First-principles data

| crystal | space group | system | method | remark | result |
|---|---|---|---|---|---|
| bare (110) surface of InAs | - | band of the torsion of CH3 bonded to N (mixed with the In-N stretch of N bonded to two C and In; skeletal bend at N bonded to two C and In; one mode per cell) at the reacting site after the step SiMe3(NMe2) → SiMe3* + NMe2*, cell area 1.6 nm² | GGA-PBEsol | not checked against measurements; the product may have lower forms | out-of-plane IR intensity per cell 2.7 km/mol |
| hafnium oxide (HfO2) | Pca2_1 | scandium-for-hafnium substitution, net magnetization 1 μB (q = 0), 0 μB (q = -1) | HSE06 | the same atoms are lower as another defect; such energies were too low in their lab check | vertical emission energy for radiative electron capture at charge state 0 4.08 eV; vertical absorption energy for exciting a valence band electron to the defect at charge 0 2.01 eV |
| trinickel silicide (Ni3Si) | Pm-3m | beryllium diffusion by exchange with a vacancy, substituting for Ni, as a complex with a vacant Ni site | optB86b-vdW on r2SCAN geometries | not checked against measurements; an upper bound; activation energies built on it missed their lab check | migration barrier in all three dimensions 0.96 eV; maximum saddle-point energy of the dopant-moving jumps, with the lowest dopant–vacancy pair as zero 0.82 eV |
| cubic yttrium oxide | Ia-3 | germanium-nitrogen pair (Ge_Y–N_O), charge +1, spin 1/2, on the Y site with 6 O at a mean 2.28 Å, about C1 symmetry, nucleus: Ge with 3 O at 1.82 to 1.83 Å and 1 N at 1.86 Å, part of the defect, 1.86 Å from the atom with the most spin | HSE06 | the isotropic part lacks core polarization | smallest-magnitude principal value of the ⁷³Ge hyperfine tensor 23.4 MHz; intermediate-magnitude principal value of the ⁷³Ge hyperfine tensor 23.9 MHz; germanium-73 hyperfine interaction along the principal axis of strongest coupling 25.0 MHz |
| Si3N4 | P63/m | cleavage on the (11-21) plane, β-Si3N4-type structure, cut between atomic planes 0.52 Å apart, with Si outermost on both sides | r²SCAN | - | normal traction Tn at rigid opening δ = 1.05 Å 52.9 GPa; normal traction Tn at rigid opening δ = 1.4 Å 32.8 GPa; normal traction Tn at rigid opening δ = 1.9 Å 10.1 GPa; normal traction Tn at rigid opening δ = 2.6 Å 1.62 GPa; normal traction Tn at rigid opening δ = 3.6 Å 0.39 GPa |
| gaseous Ru(PF3)3 | - | name: tris(trifluorophosphine)ruthenium | G0W0@ωB97X-D3(BJ)//ωB97X-D3(BJ) | not checked against measurements; a ground state's spin is unsure | BE of occupied level 1 (levels counted from the highest, degeneracies grouped) 8.4 eV; BE of occupied level 2 (levels counted from the highest, degeneracies grouped) 8.7 eV; BE of occupied level 3 (levels counted from the highest, degeneracies grouped) 9.7 eV; BE of occupied level 4 (levels counted from the highest, degeneracies grouped) 10.6 eV; BE of occupied level 5 (levels counted from the highest, degeneracies grouped) 12.9 eV; BE of occupied level 6 (levels counted from the highest, degeneracies grouped) 13.9 eV |
| diamond(100)-(2×1), with one H on each dimer atom, after replacing 11.9 H per nm² by Br | - | reaction H(surface) + 1/2 Br2(g) → Br(surface) + 1/2 H2(g), 1.01 nm² surface cell | rev-vdW-DF2//r2SCAN+rVV10 | r2SCAN+rVV10 missed its lab check on metals; a rebuilt layer, which a real surface needn't reach | mean energy change of the reaction on going from zero to this coverage 1.26 eV |
| amorphous Ga-Zn oxide (Ga:Zn = 5:1) | - | Ga atom (neighbours O at 1.87, 1.93, 1.96 and 2.05 Å; H at 1.63 Å; nearest metal Ga at 2.88 Å; 1.63 Å from the defect) at an O vacancy with one H 2.1 Å away (charge -1; as H on metal; the missing O was bonded to 3 Ga; the metals nearest to the vacant site are Ga at 1.5 Å, Ga at 1.7 Å, Ga at 2.5 Å, Ga at 3.5 Å and Zn at 3.5 Å) | LAK ΔSCF on r2SCAN geometries | not checked against measurements; a learned potential made the glass; metals trap two of the electrons; without the cell's charged background, about 0.2 eV higher per unit of positive charge | ΔBE(Ga 2p) relative to the Ga mean in the defect-free film -0.18 eV |